Relaxed structures from a DFT study of these cases:
- bulk wurtzite ZnO; stress-free
- bulk rock-salt VN; stress-free
- a shorted capacitor of wurtzite ZnO (0001) between N-ended VN(111) electrodes; 8 cation planes thick, rock-salt VN strained to fit the film, abrupt single-domain model

They can include metastable forms, forms that only their symmetry keeps from distorting, and reference structures, such as a clean host or a free molecule. Many lattices were held, and may come from another functional. Learned potentials proposed many of the starting structures, and made any amorphous part.

A periodic stack of film and electrode (20 N, 24 O, 16 V and 24 Zn atoms), relaxed in r2SCAN+rVV10 with its third lattice vector free:
84
Lattice="0 5.5898 0 -4.8409 2.7949 0 2.4374 -0.339 32.7851" pbc="T T T"
O -1.599 2.786 1.933
O -3.202 5.609 1.935
O -0.004 5.604 1.935
Zn -3.216 3.734 2.524
Zn 0.011 3.734 2.533
Zn -1.601 6.53 2.559
O -3.206 3.732 4.511
O 0.021 3.732 4.519
O -1.592 6.527 4.54
Zn -1.594 2.805 5.127
Zn -3.21 5.592 5.128
Zn 0.026 5.594 5.127
O -1.577 2.799 7.112
O -3.191 5.59 7.113
O 0.04 5.592 7.112
Zn -3.189 3.728 7.723
Zn 0.039 3.729 7.717
Zn -1.574 6.523 7.713
O -3.195 3.732 9.707
O 0.032 3.733 9.701
O -1.581 6.527 9.7
Zn -1.58 2.8 10.309
Zn -3.196 5.598 10.307
Zn 0.031 5.595 10.31
O -1.579 2.798 12.293
O -3.197 5.597 12.291
O 0.031 5.59 12.295
Zn -3.195 3.733 12.888
Zn 0.032 3.728 12.908
Zn -1.582 6.525 12.898
O -3.2 3.729 14.869
O 0.023 3.715 14.895
O -1.583 6.514 14.88
Zn -1.603 2.785 15.482
Zn -3.194 5.583 15.496
Zn 0.036 5.588 15.479
O -1.632 2.771 17.467
O -3.19 5.603 17.475
O 0.061 5.575 17.457
Zn -0.013 3.712 18.038
Zn -1.555 6.503 18.133
Zn -3.205 3.725 18.183
N -3.214 7.651 20.036
N -0.798 3.448 20.055
N -3.217 4.769 20.053
N -0.834 6.25 20.054
V 0.844 3.445 20.751
V -1.608 4.879 21.117
V 0.75 0.622 21.168
V -1.587 2.034 21.196
N -2.491 6.242 22.239
N 0.047 4.807 22.317
N 0.024 2.057 22.38
N -2.396 3.439 22.422
V 1.703 2.148 23.524
V -0.899 6.191 23.506
V -0.662 3.547 23.591
V 1.686 4.717 23.553
N 0.816 0.63 24.707
N -1.571 2.047 24.783
N -1.581 4.783 24.825
N 0.784 3.417 24.852
V -2.433 6.196 25.872
V 0.011 1.87 26.094
V -2.596 3.396 26.099
V 0.046 4.915 26.114
N 1.66 2.012 27.187
N -0.806 3.402 27.206
N 1.692 4.782 27.205
N -0.877 6.244 27.221
V 0.903 3.399 28.244
V -1.441 4.85 28.504
V -1.558 2.007 28.769
N 0.067 2.065 29.533
N 0.051 4.786 29.458
N -2.383 6.218 29.454
N -2.375 3.458 29.559
V 0.836 0.624 30.244
O 0.833 0.602 32.007
O -0.779 3.4 32.198
O -2.392 6.195 32.178
Zn -2.276 2.401 32.737
Zn 0.834 2.605 32.734
Zn -0.898 5.193 32.739
